First-principles data

| Compound | Symmetry | System | Theory | Result |
|---|---|---|---|---|
| HfIn2O5 | Cmcm | (0 0 1)-oriented surface, film 16.1 angstroms in thickness | MVS | calculated VBM–CBM gap 3.14 eV |
| PbZnCa | - | (10-10)-oriented slab, ca. 12 Å thick, outermost zinc exchanged for gallium | DFT (r2SCAN) | workfunction 4.54 eV |
| Ni2Pd13 | P-1 | (0 1 0)-oriented surface, film 12.6 angstroms in thickness | MACE-MPA-0 (machine-learned potential) | surface formation energy 1.60 J/m^2 |
| SnGa5Ti4 | P4/m | Ge substituting for Ga (next to 5 Ga, 1 Sn and 6 Ti), 1/15 substitution | PET-OMat-S (machine-learned potential) | energy of substitution 0.09 eV |
| Ca2MnPd7P3 | I-4m2 | neutral Pd vacancy (site 1 of 4), 26-atom cell | DFT (PBEsol) | D(E) averaged from about 0.4 eV below to about 0.4 eV above E_F 0.444 states/eV per atom; spin polarization near E_F 4.46 %; net μ_spin per cell 8.926 μ_B; highest spin moment of any atom 4.101 μ_B |
| BiGaSr4 | C2/c | (0 0 1)-oriented surface, film 12.3 angstroms in thickness | hybrid DFT (HSE06) | calculated minimum direct energy gap 0.280 eV |
| AlIrRuMo5 | Pmm2 | neutral Ru antisite on the Ir site, 32-atom simulation cell | DFT (PBEsol) | D(E) averaged from about 0.4 eV below to about 0.4 eV above E_F 0.647 states/eV per atom |
| UMoC2 | Pnma | (001) surface, 5.5 Å film | DFT (r2SCAN) | workfunction 4.81 eV |